Computed values

Crystal; Symmetry; Case; Theory; Remark; Result
orthorhombic ZrAl; No. 63; V_Zr; RPBE; "the same calculation in r2SCAN missed its lab check on diffusion in compounds; its lowest form is Al vacancy plus Al on Zr's site"; "energy barrier for migration in the a direction, Em 1.55 eV; diffusion activation energy Q along the a axis, defect formation plus migration, stoichiometric composition at 300 °C 4.19 eV; Em (∥ a) from the lowest metastable minimum on the path 1.42 eV; Em along b 2.11 eV; total diffusion barrier along the b axis including defect formation, at stoichiometry and 300 °C 4.75 eV; migration barrier along the b axis relative to the lowest metastable state on the path 1.98 eV"
Si_ad on Ca/Si-terminated CaSi(001) (CrB prototype); -; ideal bulk termination; r2SCAN; "not checked against measurements; uses lower magnetic states in which it wasn't relaxed; this ideal face wouldn't be stable in equilibrium"; effective formation energy for the stoichiometric composition of the bulk at 300 °C, relative to that bulk 0.22 eV
BuOH adsorbed on bare Co(0001); -; not dissociated, surface concentration 1.19E14 cm-2; r²SCAN+rVV10; -; "shortest bond from adsorbate O to surface Co 2.12 Å; largest C-O bond length change, adsorbed minus free molecule 0.021 Å"
AlBr_ads + H_ads → Al_ads + HBr_ads on the (110) surface of tungsten; -; -; harmonic transition-state theory on optB88-vdW//rev-vdW-DF2; "the same calculation in rev-vdW-DF2 missed its lab check on barriers; probably too high; no saddle, and the path may rise further"; "log10 of the forward rate constant in s⁻¹ at 200 °C, per site at unit coverages -9.4; log10 of the forward rate constant in s⁻¹ at 300 °C, per site at unit coverages -5.2; log10 of the forward rate constant in s⁻¹ at 400 °C, per site at unit coverages -2.2; log10 of the reverse rate coefficient in s⁻¹ per surface site at 300 °C, for unit coverages of the reacting species 13.1"
α-calcium fluoride; -; Mg_i; DD-RSH-CAM; "a lower state may be missing; the guest may have taken a host atom's site; the carriers may be the host's own; the host's gap may be too wide; this method missed its lab check"; "(2+/0) level relative to the valence band maximum 11.00 eV; (2+/0) level's depth below the conduction band minimum 2.34 eV"
cubic indium phosphide; No. 216; Fe_In, M_tot = 5 μ_B at q = 0, M_tot = 4 μ_B at q = -1; HISS; "this level is far from its measurements; such values missed their lab check"; "classical (Franck-Condon) emission energy for radiative electron capture at charge 0 1.17 eV; vertical absorption energy for exciting an electron from the defect at charge -1 to the conduction band 1.46 eV; vertical emission energy for recombination of a valence band hole with the defect in charge state -1 0.27 eV; Franck-Condon photoionization energy for hole release from charge 0 0.56 eV"
aqueous conversion of [Co(HO2)(O2)(H2O)4] (octahedral, quintet, ligand bound by 2 O, protonated at O) to [Co(HO2)(O2)(H2O)3] (trigonal bipyramidal, quintet, ligand bound by 2 O, protonated at O); -; "balanced by liquid water; ligand, in any protonation state: peroxide"; ωB97M-V/SMD//B3LYP-D4 with no outer waters; "not checked against measurements; a ligand is largely a radical, so the oxidation state is only formal"; standard Gibbs free energy change at 25 °C 13.7 kJ/mol
isolated neutral I–Pt atom pair; -; lowest-energy electronic solution found, head-on encounter, energy as ECM; scalar-relativistic MP2; "not checked against measurements; less sure, as one determinant describes the pair poorly"; closest-approach distance at 3000 eV 0.567 Å
first transition state in the aqueous cleavage of the Ge-O bond of Ge(OH)3-OSiH3 (a cluster model of SiGe's oxide) by HF; -; "3 further explicit waters, etchant at 1 mol/L, associative path; at this point: Ge-F forms and 2 H transfers"; B3LYP-D4/C-PCM; -; "Ge–O_LG distance (LG: leaving group) 1.776 Å; magnitude of the imaginary wavenumber 145 cm-1; length of the forming Ge–F bond 2.452 Å; bond angle between the attacking and departing groups 178 degrees"
unpassivated silicon (100) in the p(2×2) tilted-dimer structure; -; "Al atom (in C4H10AlO; bonded to O and C, and to Si of the surface) of reacted AlMe2(OiPr) (split into C4H10AlO (on Si) and CH3 (on Si)), surface coverage 0.85 nm⁻²"; PBEsol ΔSCF on r²SCAN+rVV10 geometries; "not checked against measurements; other products may be lower"; Al 2p3/2 XPS chemical shift with respect to Al bound to O and 2 C in gas-phase dimethylaluminium isopropoxide -0.31 eV
wurtzite-type Zn0.67Mg0.33O containing Y at 8.33% of cation sites and charge-balancing cation vacancies at 4.17% of cation sites; -; no applied stress, one SQS realization with cell contents Zn26Mg16Y4O48, uniformly poled (one domain); PBEsol; not checked against measurements; "elastic constant C11 176 GPa; elastic constant C12 103 GPa; elastic constant C13 95 GPa; elastic constant C33 157 GPa; elastic constant C44 38 GPa"
SiH4 on Ge(111) terminated by one Cl atom per surface Ge atom; -; not dissociated, surface concentration 0.80E14 cm-2; ωB97M-V//r²SCAN+rVV10; not checked against measurements; adsorption energy, defined as E(adsorbate/surface) − E(surface) − E(free adsorbate) -0.15 eV
reaction TiBr4* + SiH3* → TiBr3* + SiH3Br* on Si-terminated TiSi(210) (axes b < c < a); -; -; harmonic transition-state theory on rev-vdW-DF2; "this method missed its lab check on barriers; a lower minimum lies just before the saddle"; "log10 of the forward rate constant in s⁻¹ at 200 °C, per site at unit coverages 4.7; log10 of the forward rate constant in s⁻¹ at 300 °C, per site at unit coverages 6.2; log10 of the forward rate constant in s⁻¹ at 400 °C, per site at unit coverages 7.2"
bond-breaking step that turns adsorbed CH3C(N)NH into adsorbed CH3C(N)N plus hydrogen adatom on Al/Co-terminated CoAl(110); -; -; rev-vdW-DF2; not checked against measurements; ΔrE for separately adsorbed species -0.29 eV
amorphous In-Ga-Zn oxide (In:Ga:Zn = 2:1:1); -; In atom (bonded to 4 O at 2.01 to 2.12 Å), defect-free, quenched sample 7; r²SCAN with semicore states; "such values missed their lab check, which had only other elements; a learned potential made the glass"; ¹¹⁵In quadrupolar coupling constant C_Q -289 MHz
Ir interstitial in carbon-doped oxide (SiCOH) with CH3:Si = 2:3; -; EF halfway between the valence and conduction band edges; r2SCAN; "not checked against measurements; the glass is a bond-switching model"; most stable charge state 0.00 e